{"formula": "α-cristobalite SiO2(101) with 4.9 single silanols per nm²", "case": "band of the rock of CH3 bonded to C (mixed with the C-C stretch of CH3 bonded to C; the 2nd highest in wavenumber of 3 such; 5 modes per cell) at the reacting site after the step O-H* + Mo(NtBu)2(NMe2)2 → O-Mo(NtBu)2(NMe2)* + HNMe2, 1.6 nm² cell", "xc": "PBEsol", "remark": "such values missed their lab check in r2SCAN+rVV10; the product may have lower forms", "mean harmonic wavenumber weighted by IR intensity [1/cm]": 911}